{"formula": "AlFe3 (1 0 0) surface", "sg": "I4/mmm, tetragonal", "case": "film thickness 6.0 Å", "xc": "DFT (PBEsol)", "surface energy [J/m²]": 2.53}
{"formula": "BiSb5Sc8", "sg": "I-4, tetragonal", "case": "point defect Pb_Sb (site 1 of 2), site fraction 1/10", "xc": "WC", "remark": "doubtful: it includes the strain energy of another functional's geometry", "substitution energy [eV]": 1.07}
{"formula": "InMg3O", "sg": "Pm-3m, cubic", "xc": "r2SCAN+D3(BJ)", "volume [Å³ per atom]": 16.1}
{"formula": "Co2Sc2Si (1 0 0) surface", "sg": "Immm, orthorhombic", "case": "film thickness 5.6 Å", "xc": "DFT (PBEsol)", "work function [eV]": 3.78}
{"formula": "InPRh2 (1 0 0) surface", "sg": "Pmmn, orthorhombic", "case": "film thickness 7.1 Å", "xc": "DFT (PBEsol)", "surface energy [J/m²]": 1.54}
{"formula": "HgMg4PbSe4Te2", "sg": "Cm, monoclinic", "xc": "r2SCAN meta-GGA", "mean distance from Pb to its 5 nearest neighbours [Å]": 3.219, "mean distance from Hg to its 5 nearest neighbours [Å]": 3.094}
{"formula": "As3Be2PPb2", "sg": "C2, monoclinic", "xc": "DFT-LDA", "density of states within about 0.4 eV of the Fermi level [states/eV per atom]": 0.078}
{"formula": "AgGaS4Zn2 (1 0 0) surface", "sg": "I-42m, tetragonal", "case": "film thickness 13.7 Å", "xc": "DFT (PBEsol)", "calculated smallest direct gap [eV]": 1.456}